First-principles data

Compound & Symmetry & System & experimental value & Method & Remark & avg. m$_{h}$* at the HSE06 level [mₑ] \\
\hline
SiC & P-3m1 & - & SiC (alpha, wurtzite, P63mc): hole mass = 1 m_e (300 K) & HSE06 with spin-orbit coupling where it matters, averaged at 300 K, over all directions & - & 1.03 \\
Cd2Zn3InGa4As5S5 & Pm & - & - & HSE06 with spin-orbit coupling where it matters, averaged at 300 K, over all directions & - & 0.26 \\
Lu$_{4}$C$_{3}$ & I$\bar{4}$3d & carriers: holes & - & HSE06 with spin-orbit coupling where it matters, averaged at 300 K, over all directions & - & 0.29 \\
TaLiO$_{2}$ & R3m & - & - & HSE06 with spin-orbit coupling where it matters, averaged at 300 K, over all directions & - & 0.68 \\
FeGa3As4 & P-4m2 & carriers: holes & - & HSE06 with spin-orbit coupling where it matters, averaged at 300 K, over all directions & without spin-orbit coupling & 1.61 \\
Sm$_{5}$CsTe$_{8}$ & C2/m & - & - & HSE06 with spin-orbit coupling where it matters, averaged at 300 K, over all directions & without spin-orbit coupling & 0.64 \\
Au$_{2}$BaSiSe$_{4}$ & I222 & - & - & HSE06 with spin-orbit coupling where it matters, averaged at 300 K, over all directions & - & 0.42 \\
SrCrO2 & P4/mmm & - & - & HSE06 with spin-orbit coupling where it matters, averaged at 300 K, over all directions & without spin-orbit coupling & 3.06 \\
K2AuAsS4 & P21/m & - & - & HSE06 with spin-orbit coupling where it matters, averaged at 300 K, over all directions & - & 1.08 \\
GeTe & P6$_{3}$mc & carriers: holes & GeTe (R3m): hole mass = 0.3 m_e (2e+20 carriers per cm³, density-of-states) & HSE06 with spin-orbit coupling where it matters, averaged at 300 K, over all directions & - & 0.22 \\
HgLi$_{2}$Te$_{2}$ & Fdd2 & carriers: both & - & HSE06 with spin-orbit coupling where it matters, averaged at 300 K, over all directions & - & 0.67 \\
SnAl$_{2}$ZnN$_{4}$ & I$\bar{4}$2m & - & - & HSE06 with spin-orbit coupling where it matters, averaged at 300 K, over all directions & - & 1.05 \\
Sn$_{2}$Ac$_{2}$O$_{7}$ & Fd$\bar{3}$m & carriers: holes & - & HSE06 with spin-orbit coupling where it matters, averaged at 300 K & - & 1.28 \\
TiLi$_{2}$O$_{2}$ & R3m & - & - & HSE06 with spin-orbit coupling where it matters, averaged at 300 K, over all directions & - & 0.93 \\
Zn$_{2}$CdMgTe$_{4}$ & I$\bar{4}$2m & carriers: both & - & HSE06 with spin-orbit coupling where it matters, averaged at 300 K, over all directions & - & 0.59 \\
ZrNb$_{2}$WO$_{20}$As$_{4}$ & P4 & carriers: holes & - & HSE06 with spin-orbit coupling where it matters, averaged at 300 K, over all directions & - & 0.61 \\